DFT results

Task: estimate the DFT-PBEsol result for a substitutional lead impurity at the lithium site in LiNb3O8 (lithium triniobate) (Cm, #8) (1 in 4) (remark: doubtful: the moment doesn't fit the electron count, so bands are partly filled on this k-mesh).
Answer: total spin moment per cell 0.603 μ_B and maximum spin magnetic moment on a single atom 0.081 μ_B

Task: estimate the DFT (r2SCAN) result for a neutral O vacancy (site 3 of 3) in Ba2LaRuO6 (P-1) (30-atom cell) (remark: not the ground state).
Answer: total spin moment per cell 7 μ_B and maximum spin magnetic moment on a single atom 1.556 μ_B

Q: What does DFT-PBEsol give for a neutral vacant arsenic site (site 1 of 6) in GaAl2As3 (Pm, #6) (24-atom cell) (remark: doubtful)?
A: The total spin moment per cell is 0.257 μ_B and the maximum spin magnetic moment on a single atom is 0.025 μ_B.

Q: What does PBEsol+U give for a substitutional scandium impurity at the hafnium site in Ba3Hf2O7 (I4/mmm, #139) (1 in 4) (remark: doubtful)?
A: The total spin moment per cell is 1 μ_B.